Computed values

According to r²SCAN shifted to the HSE06 gap, CsLi2(SH)3 (P21/m) has a n∞ of 1.78, an electronic dielectric constant of 3.16, a real refractive index (589 nm) of 1.82, a birefringence Δn at long wavelengths of 0.060, a Δn at 589 nm of 0.066 and a constringence of 29.
According to r²SCAN shifted to the HSE06 gap + SOC, Bi₂MgS₄ (bismuth magnesium sulfide) (#166) has a n∞ of 3.29, an electronic dielectric constant of 10.8, a real refractive index (589 nm) of 3.84, a birefringence Δn at long wavelengths of 0.163, a Δn at 589 nm of 0.184 and a direct optical absorption onset E_onset at 1 μm⁻¹ of 1.20 eV.
According to r²SCAN shifted to the HSE06 gap, Mg₂MnGaN₄ (magnesium manganese gallium nitride) (#31) has a n∞ of 2.51, an electronic dielectric constant of 6.32, a real refractive index (589 nm) of 2.89, a birefringence Δn at long wavelengths of 0.126, a Δn at 589 nm of 0.282 and a direct optical absorption onset E_onset at 1 μm⁻¹ of 1.91 eV.
According to r²SCAN shifted to the HSE06 gap, TaRuSb (F-43m) has a n∞ of 4.03, an electronic dielectric constant of 16.2, a real refractive index (589 nm) of 4.90, a direct optical absorption onset E_onset at 1 μm⁻¹ of 2.60 eV, a calculated absorption onset relative to the band gap of 1.29 eV and a direct optical absorption onset E_onset at 10 μm⁻¹ of 2.60 eV.
According to r²SCAN shifted to the HSE06 gap, CsV₂O₄(IO₃)₃ (#46) has a n∞ of 2.17, an electronic dielectric constant of 4.69, a real refractive index (589 nm) of 2.30, a birefringence Δn at long wavelengths of 0.289, a Δn at 589 nm of 0.411 and a direct optical absorption onset E_onset at 1 μm⁻¹ of 2.74 eV.
According to r²SCAN shifted to the HSE06 gap, CmSb₅O₁₂ (#166) has a n∞ of 2.00, an electronic dielectric constant of 4.00, a real refractive index (589 nm) of 2.05, a birefringence Δn at long wavelengths of 0.003, a Δn at 589 nm of 0.001 and a constringence of 31.
According to r²SCAN shifted to the HSE06 gap, Li₃PbMnO₆ (lithium lead manganese oxide) (#1) has a n∞ of 2.49, an electronic dielectric constant of 6.18, a real refractive index (589 nm) of 2.43, a birefringence Δn at long wavelengths of 0.479, a Δn at 589 nm of 0.497 and a direct optical absorption onset E_onset at 1 μm⁻¹ of 1.63 eV.
At the r²SCAN+rVV10 shifted to the HSE06 gap level, AgGaAt₄ (#82) shows a n∞ of 2.35, an electronic dielectric constant of 5.55, a real refractive index (589 nm) of 2.61, a birefringence Δn at long wavelengths of 0.001, a Δn at 589 nm of 0.038 and a direct optical absorption onset E_onset at 1 μm⁻¹ of 2.32 eV.
According to r²SCAN shifted to the HSE06 gap, RbCuZrS₃ (rubidium copper zirconium sulfide) (#63) has a n∞ of 2.59, an electronic dielectric constant of 6.73, a real refractive index (589 nm) of 2.95, a birefringence Δn at long wavelengths of 0.428, a Δn at 589 nm of 0.637 and a direct optical absorption onset E_onset at 1 μm⁻¹ of 1.54 eV.
According to r²SCAN shifted to the HSE06 gap, AgRhSe₂ (silver rhodium selenide) (#12) has a n∞ of 4.01, an electronic dielectric constant of 16.0, a real refractive index (589 nm) of 4.30, a birefringence Δn at long wavelengths of 0.293, a Δn at 589 nm of 1.615 and a direct optical absorption onset E_onset at 1 μm⁻¹ of 1.22 eV.
According to r²SCAN shifted to the HSE06 gap, ordered CaZr₀.₅Ti₀.₅O₃ (#14) has a n∞ of 2.09, an electronic dielectric constant of 4.39, a real refractive index (589 nm) of 2.15, a birefringence Δn at long wavelengths of 0.010, a Δn at 589 nm of 0.012 and a constringence of 27.
According to r²SCAN shifted to the HSE06 gap, NaLaRu₂O₈ (sodium lanthanum ruthenium oxide) (#1) has a n∞ of 2.34, an electronic dielectric constant of 5.50, a real refractive index (589 nm) of 2.58, a birefringence Δn at long wavelengths of 0.111, a Δn at 589 nm of 0.182 and a direct optical absorption onset E_onset at 1 μm⁻¹ of 2.46 eV.
According to r²SCAN+rVV10 shifted to the HSE06 gap, C₉H₁₂ClN₃O₄ (#2) has a n∞ of 1.83, an electronic dielectric constant of 3.35, a real refractive index (589 nm) of 1.92, a birefringence Δn at long wavelengths of 0.500, a Δn at 589 nm of 0.647 and a constringence of 10.
At the r²SCAN shifted to the HSE06 gap level, LiYAuAl (F-43m) shows a n∞ of 4.43, an electronic dielectric constant of 19.7, a real refractive index (589 nm) of 4.02, a direct optical absorption onset E_onset at 1 μm⁻¹ of 1.41 eV, a calculated absorption onset relative to the band gap of 1.00 eV and a direct optical absorption onset E_onset at 10 μm⁻¹ of 1.44 eV.
According to r²SCAN+rVV10 shifted to the HSE06 gap, ordered Na₀.₅Li₀.₅YTe₂ (#10) has a n∞ of 2.66, an electronic dielectric constant of 7.09, a real refractive index (589 nm) of 3.01, a birefringence Δn at long wavelengths of 0.143, a Δn at 589 nm of 0.269 and a direct optical absorption onset E_onset at 1 μm⁻¹ of 2.81 eV.
According to r²SCAN shifted to the HSE06 gap, La₂MgGeO₆ (#148) has a n∞ of 2.01, an electronic dielectric constant of 4.05, a real refractive index (589 nm) of 2.05, a birefringence Δn at long wavelengths of 0.037, a Δn at 589 nm of 0.038 and a constringence of 46.
At the r²SCAN shifted to the HSE06 gap level, Li₃Tl₃PtO₈ (lithium thallium platinum oxide) (#166) shows a n∞ of 2.33, an electronic dielectric constant of 5.41, a real refractive index (589 nm) of 2.53, a birefringence Δn at long wavelengths of 0.268, a Δn at 589 nm of 0.371 and a direct optical absorption onset E_onset at 1 μm⁻¹ of 2.23 eV.
At the r²SCAN shifted to the HSE06 gap level, SrNi₂P₃ (strontium nickel phosphide) (#14) shows a n∞ of 4.92, an electronic dielectric constant of 24.2, a real refractive index (589 nm) of 2.93, a birefringence Δn at long wavelengths of 0.833, a Δn at 589 nm of 1.027 and a direct optical absorption onset E_onset at 1 μm⁻¹ of 0.51 eV.
According to r²SCAN+U shifted to the HSE06 gap, Tl3Mn2VF9 (P-3m1) has a n∞ of 1.79, an electronic dielectric constant of 3.21, a real refractive index (589 nm) of 1.83, a birefringence Δn at long wavelengths of 0.001, a Δn at 589 nm of 0.002 and a direct optical absorption onset E_onset at 1 μm⁻¹ of 3.57 eV.
At the r²SCAN+rVV10 shifted to the HSE06 gap level, RbZnAlAs₂ (rubidium zinc aluminum arsenide) (#67) shows a n∞ of 2.72, an electronic dielectric constant of 7.40, a real refractive index (589 nm) of 3.09, a birefringence Δn at long wavelengths of 0.243, a Δn at 589 nm of 0.396 and a direct optical absorption onset E_onset at 1 μm⁻¹ of 2.38 eV.
At the r²SCAN+U shifted to the HSE06 gap level, MnFe₂(PO₄)₃ (#15) shows a n∞ of 1.90, an electronic dielectric constant of 3.60, a real refractive index (589 nm) of 2.07, a birefringence Δn at long wavelengths of 0.195, a Δn at 589 nm of 0.356 and a direct optical absorption onset E_onset at 1 μm⁻¹ of 2.32 eV.
According to r²SCAN+rVV10 shifted to the HSE06 gap, C16H38Cl2CuN6O8 (P-1) has a n∞ of 1.60, an electronic dielectric constant of 2.54, a real refractive index (589 nm) of 1.61, a birefringence Δn at long wavelengths of 0.027, a Δn at 589 nm of 0.031 and a constringence of 63.
At the r²SCAN+rVV10 shifted to the HSE06 gap level, FrNpSe2 (P63/mmc) shows a n∞ of 2.44, an electronic dielectric constant of 5.95, a real refractive index (589 nm) of 2.63, a birefringence Δn at long wavelengths of 0.357, a Δn at 589 nm of 0.435 and a direct optical absorption onset E_onset at 1 μm⁻¹ of 1.68 eV.
According to r²SCAN+rVV10 shifted to the HSE06 gap, K₂NpBr₂Cl₄ (#12) has a n∞ of 1.73, an electronic dielectric constant of 3.00, a real refractive index (589 nm) of 1.77, a birefringence Δn at long wavelengths of 0.042, a Δn at 589 nm of 0.050 and a constringence of 31.
According to r²SCAN shifted to the HSE06 gap, RbNa3WO5 (C2/m) has a n∞ of 1.75, an electronic dielectric constant of 3.08, a real refractive index (589 nm) of 1.79, a birefringence Δn at long wavelengths of 0.101, a Δn at 589 nm of 0.118 and a constringence of 32.
According to r²SCAN shifted to the HSE06 gap, Ba₇Pt(BO₃)₆ (#148) has a n∞ of 1.82, an electronic dielectric constant of 3.32, a real refractive index (589 nm) of 1.86, a birefringence Δn at long wavelengths of 0.008, a Δn at 589 nm of 0.011 and a constringence of 31.
At the r²SCAN shifted to the HSE06 gap level, K4TlPu3O12 (Fmmm) shows a n∞ of 2.34, an electronic dielectric constant of 5.47, a real refractive index (589 nm) of 2.50, a birefringence Δn at long wavelengths of 0.070, a Δn at 589 nm of 0.491 and a direct optical absorption onset E_onset at 1 μm⁻¹ of 1.66 eV.
According to r²SCAN shifted to the HSE06 gap, CuMnScSe3 (P21/m) has a n∞ of 3.01, an electronic dielectric constant of 9.08, a real refractive index (589 nm) of 3.50, a birefringence Δn at long wavelengths of 0.133, a Δn at 589 nm of 0.173 and a direct optical absorption onset E_onset at 1 μm⁻¹ of 1.78 eV.
At the r²SCAN+U shifted to the HSE06 gap level, Na3Ni2OsO6 (C2/m) shows a n∞ of 2.08, an electronic dielectric constant of 4.32, a real refractive index (589 nm) of 2.18, a birefringence Δn at long wavelengths of 0.201, a Δn at 589 nm of 0.254 and a direct optical absorption onset E_onset at 1 μm⁻¹ of 3.08 eV.
At the r²SCAN+U+rVV10 shifted to the HSE06 gap level, FeHfBr₆ (iron hafnium bromide) (#15) shows a n∞ of 2.06, an electronic dielectric constant of 4.22, a real refractive index (589 nm) of 2.14, a birefringence Δn at long wavelengths of 0.041, a Δn at 589 nm of 0.052 and a constringence of 17.
At the r²SCAN+rVV10 shifted to the HSE06 gap level, Tl₃La₂TmS₆ (thallium lanthanum thulium sulfide) (#12) shows a n∞ of 2.55, an electronic dielectric constant of 6.50, a real refractive index (589 nm) of 2.73, a birefringence Δn at long wavelengths of 0.034, a Δn at 589 nm of 0.044 and a direct optical absorption onset E_onset at 1 μm⁻¹ of 3.23 eV.
At the r²SCAN+rVV10 shifted to the HSE06 gap level, Sr₃CrP₃ (strontium chromium phosphide) (#64) shows a n∞ of 3.39, an electronic dielectric constant of 11.5, a real refractive index (589 nm) of 2.68, a birefringence Δn at long wavelengths of 0.666, a Δn at 589 nm of 0.702 and a direct optical absorption onset E_onset at 1 μm⁻¹ of 0.74 eV.